Task: estimate the r²SCAN result for an O atom (neighbours In at 2.21 Å (which has 6 O), In at 2.28 Å (6 O), In at 2.30 Å (5 O), In at 2.32 Å (4 O); 2.46 Å from the defect) at an O vacancy holding one H (charge 0; as H on metal; the missing O was bonded to 3 In; nearest metals In at 1.6 Å, In at 2.1 Å, In at 2.4 Å, In at 3.1 Å and In at 3.8 Å) in amorphous form of In2O3 (remark: a learned potential made the glass; this form is never the stable one in HSE06).
Answer: s-projected atomic spin population (PAW sphere) 0.005 electrons and p component of the local spin magnetization in the PAW sphere 0.055 electrons

Task: estimate the rev-vdW-DF2//r2SCAN+rVV10 result for the reaction PH3(g) → PH2* + H* (dissociative adsorption; PH2 goes to the Si atom and H to the Ga atom) at the two atoms of one dimer (bare Si and bare Ga) on 2×1-reconstructed clean Si(001) (2.36 nm² surface cell) (remark: r2SCAN+rVV10 missed its lab check on barriers).
Answer: saddle-point energy relative to the separated reactants 0.03 eV and activation energy of the reverse reaction 1.32 eV

Task: estimate the r²SCAN result for a substitutional iridium dopant in diamond cubic silicon (remark: may be far off, from a poor partition).
Answer: Bader charge on Ir for defect charge state q = +1 -1.93 e, Bader charge on Ir for defect charge state q = 0 -2.10 e and Bader charge on Ir for defect charge state q = -1 -2.24 e

Q: What does r²SCAN give for an O atom (bonded to 1 In, 1 Ga and 2 Zn at 1.82 to 2.43 Å) in amorphous InGaZnO4 (defect-free, quenched sample 3) (remark: such values missed their lab check; a learned potential made the glass)?
A: The ¹⁷O C_Q is 3.95 MHz and the EFG tensor asymmetry is 0.68.

Task: estimate the RPBE ΔSCF on r2SCAN+rVV10 geometries result for a surface Mo atom (bonded to 10 Mo, and to O of the adsorbate; 0.1 Å above the adsorbate-free surface's top heavy atom; one of 2 alike) beside intact adsorbed acetylacetone (enol) on clean (110) surface of molybdenum (0.89 nm⁻² coverage) (remark: its lab check passed, but had no case like this).
Answer: BE(Mo 3d5/2) relative to the Fermi edge with single-line experimental calibration 227.88 eV and XPS chemical shift of Mo 3d5/2 from the substrate component -0.02 eV

Q: What does transition-state theory on optB88-vdW//r2SCAN+rVV10 give for the reaction Ru(tmm)(CO)3 → C7H5O3Ru* + H* (by C-H scission; Ru(tmm)(CO)3 = tricarbonyl(trimethylenemethane)ruthenium) at a full inhibitor layer of pivalic acid (bound by tBuCOOH → C5H9O2* + ½ H2; 3.8 per nm²) on bare ruthenium(0001) (lateral cell area 1.57 nm², under 10 Pa of gas) (remark: not checked against measurements; from a constrained structure, not a true saddle; the inhibitors move aside, over an unknown barrier; the top may be a constrained point on the way into the layer; with estimated vibrations)?
A: The Arrhenius activation energy of the reaction from the adsorbed state at 250 °C is 1.96 eV, the log10 of the rate constant from the adsorbed state in s⁻¹ at 250 °C is -6.8, the common logarithm of the rate coefficient for the reverse process (per second) at 250 °C is 2.6 and the base-10 logarithm of the reactive sticking coefficient, 250 °C is -18.0.

Q: What does r²SCAN give for the Σ7 (321)[-111] symmetric tilt grain boundary in bcc W (pulled along its normal at 0 K with the lateral lattice held, 60-site bicrystal 5.5 Å across at its narrowest with boundaries 13 Å apart, 450 eV cutoff) (remark: not checked against measurements; usually a few % past an instability)?
A: The highest normal stress reached in ideal tensile deformation is 33.0 GPa.

Task: estimate the transition-state theory on ωB97M-V//PBE0-D3(BJ) result for the gas-phase reaction WHF3 → WF2 + HF (remark: not checked against measurements).
Answer: log10 of the high-pressure-limit rate constant in s⁻¹ at 200 °C -17.5, log10 of the high-pressure-limit rate constant in s⁻¹ at 300 °C -12.1 and log10 of the high-pressure-limit rate constant in s⁻¹ at 400 °C -8.3